Computed values

dissociation of adsorbed cyclo[C(CH$_3$)(SiCl)CHCHCHCH] into adsorbed MeCp and adsorbed SiCl on Si-terminated HfSi(210), with axes b < c < a / rev-vdW-DF2 (remark: a lower path, on which other bonds change too, may exist) / C–Si distance in the transition state, breaking bond 2.90 Å / TS imaginary mode frequency with a frozen slab (absolute value) 56 cm^-1 / net adsorbate charge at the transition state from Bader analysis -0.87 e / ΔZPE‡ (forward) -0.03 eV
reaction SiCH3* → CH3* + Si* on Sc/Si-terminated ScSi(010) (axes c < a < b) / rev-vdW-DF2 / C–Si distance in the transition state, breaking bond 2.83 Å / TS imaginary mode frequency with a frozen slab (absolute value) 197 cm^-1 / net adsorbate charge at the transition state from Bader analysis -1.14 e / ΔZPE‡ (forward) -0.08 eV
elementary step SiCl$_2$CH$_3$* → CH$_3$* + SiCl$_2$* on Ti$_5$Si$_3$(0001) with mixed Si/Ti termination / rev-vdW-DF2 (remark: the program warned about an electronic state) / C–Si distance in the transition state, breaking bond 2.86 Å / TS imaginary mode frequency with a frozen slab (absolute value) 185 cm^-1 / net adsorbate charge at the transition state from Bader analysis -1.27 e / ΔZPE‡ (forward) -0.07 eV
SiH$_3$CH$_3$* splitting into CH$_3$* and SiH$_3$* on the (112) facet of tetragonal MoSi$_2$, Si-terminated, with 19.4 Mo per nm² preadsorbed, lateral cell area: 1.24 nm² / rev-vdW-DF2 / C–Si distance in the transition state, breaking bond 2.16 Å / TS imaginary mode frequency with a frozen slab (absolute value) 246 cm^-1 / net adsorbate charge at the transition state from Bader analysis -0.80 e / ΔZPE‡ (forward) -0.09 eV